Calculated properties

Within PET-OMAD-S (machine-learned potential), Tl2ZrCl4I2 (C2/m) is found to have a V/N of 31 Å³ per atom. monoclinic BrCl5Cs2Pb2 (Cm, No. 8) was studied in PBEsol, where its V/N equals 34 Å³ per atom. Within HSE06, rhombohedral Lu2SbTe (R3m, No. 160) is found to have a V/N of 28 Å³ per atom. Nb2RuZn (P4/mmm) was studied in PET-OMAD-S (machine-learned potential), where its V/N equals 16 Å³ per atom. orthorhombic B4GaTi3 (Pmmm, No. 47) was studied in r2SCAN, where its V/N equals 10 Å³ per atom. Within TM, rhombohedral BaLaNO (R3m, No. 160) (+1% biaxial strain parallel to (10-10)) is found to have a V/N of 20 Å³ per atom. Within PBEsol, triclinic AgAu2InSr2 (P1, No. 1) is found to have a V/N of 25 Å³ per atom. Within SevenNet-l3i5 (machine-learned potential), tetragonal NbZn3Zr2 (P4/mmm, No. 123) is found to have a V/N of 18 Å³ per atom. rhombohedral InS6Sc3 (R3, No. 146) was studied in MS1, where its V/N equals 22 Å³ per atom. Within PBEsol, MgCd7C4 (P-43m) is found to have a V/N of 16 Å³ per atom. cubic BiRuTa (F-43m, No. 216) was studied in r²SCAN+rVV10, where its V/N equals 20 Å³ per atom. Within HSE06, tetragonal Ba2F2PSbZn2 (P4mm, No. 99) is found to have a V/N of 22 Å³ per atom.